Computed values

Task: estimate the r2SCAN result for a dilute Si dopant in EuZrSe$_{3}$ (space group Pnma, no. 62) (remark: it replaces Zr).
Answer: dissolution enthalpy under solute-saturated conditions 1.26 eV and volume difference relative to the pure host -6.4 Å³ per solute atom

Task: estimate the r2SCAN result for a dilute Bi dopant in MAX-phase Ta$_{2}$GaC (remark: it replaces Ga).
Answer: dissolution enthalpy under solute-saturated conditions 1.99 eV and volume difference relative to the pure host 9.0 Å³ per solute atom

Q: What does r2SCAN give for a dilute Co solute in Ti6Si2B (space group P-62m) (remark: it replaces B)?
A: The dissolution enthalpy under solute-saturated conditions is 0.88 eV and the volume difference relative to the pure host is 6.8 Å³ per solute atom.

Q: What does r2SCAN give for a dilute La dopant in FeB-type titanium monosilicide (space group Pnma, no. 62) (remark: it replaces Ti)?
A: The dissolution enthalpy under solute-saturated conditions is 3.38 eV and the volume difference relative to the pure host is 21.8 Å³ per solute atom.

Q: What does r2SCAN give for a dilute Pt dopant in PdIn (space group Pm$\bar{3}$m, no. 221) (remark: it replaces Pd)?
A: The dissolution enthalpy under solute-saturated conditions is 0.31 eV and the volume difference relative to the pure host is 0.7 Å³ per solute atom.

Task: estimate the r2SCAN result for a dilute Sr solute in B2 CoGa (space group Pm-3m) (remark: it replaces Ga).
Answer: dissolution enthalpy under solute-saturated conditions 5.05 eV and volume difference relative to the pure host 16.0 Å³ per solute atom

Q: What does r2SCAN give for a dilute Ga dopant in Ti$_{2}$GeSi$_{3}$ (space group C222$_{1}$, no. 20) (remark: it replaces Ge)?
A: The dissolution enthalpy under solute-saturated conditions is 0.11 eV and the volume difference relative to the pure host is 0.9 Å³ per solute atom.

Task: estimate the r2SCAN result for a dilute Hf solute in Mg2NiRh5B2 (space group P4/mbm) (remark: it replaces Mg).
Answer: dissolution enthalpy under solute-saturated conditions 0.32 eV and volume difference relative to the pure host 4.1 Å³ per solute atom

Task: estimate the r2SCAN result for a dilute Al dopant in tetragonal tungsten disilicide (space group I4/mmm, no. 139) (remark: it replaces Si).
Answer: dissolution enthalpy under solute-saturated conditions -0.22 eV and volume difference relative to the pure host 2.0 Å³ per solute atom

Task: estimate the r2SCAN result for a dilute V dopant in ScCo$_{3}$C (space group Pm$\bar{3}$m, no. 221) (remark: it replaces Co).
Answer: dissolution enthalpy under solute-saturated conditions 0.82 eV, volume difference relative to the pure host 3.9 Å³ per solute atom and magnetic moment m of the solute 1.0 μB

Task: estimate the r2SCAN result for a dilute Se solute in Ta3Ni20B6 (space group Fm-3m) (remark: it replaces Ta).
Answer: dissolution enthalpy under solute-saturated conditions 1.05 eV and volume difference relative to the pure host 1.1 Å³ per solute atom

Task: estimate the r2SCAN result for a dilute Cu dopant in LiMg$_{2}$Ga (space group Fm$\bar{3}$m, no. 225) (remark: it replaces Ga).
Answer: dissolution enthalpy under solute-saturated conditions -0.11 eV, volume difference relative to the pure host -6.7 Å³ per solute atom and strongest solute–vacancy binding energy among neighboring sites -0.06 eV

Task: estimate the r2SCAN result for a dilute Ca dopant in epsilon-Cu$_{3}$Sn (space group Pmmn, no. 59) (remark: it replaces Sn).
Answer: dissolution enthalpy under solute-saturated conditions 1.79 eV and volume difference relative to the pure host 7.8 Å³ per solute atom

Q: What does r2SCAN give for a dilute Pd solute in Ni3Si (space group Pm-3m) (remark: it replaces Ni)?
A: The dissolution enthalpy under solute-saturated conditions is 0.75 eV and the volume difference relative to the pure host is 5.5 Å³ per solute atom.

Q: What does r2SCAN give for a dilute Cu dopant in CoRu$_{3}$ (space group P$\bar{6}$m2, no. 187) (remark: it replaces Co)?
A: The dissolution enthalpy under solute-saturated conditions is 0.23 eV and the volume difference relative to the pure host is 1.7 Å³ per solute atom.

Q: What does r2SCAN give for a dilute Mn solute in Cu3Ag (space group P4/mmm) (remark: it replaces Ag)?
A: The dissolution enthalpy under solute-saturated conditions is 0.00 eV, the volume difference relative to the pure host is -2.1 Å³ per solute atom and the magnetic moment m of the solute is 4.1 μB.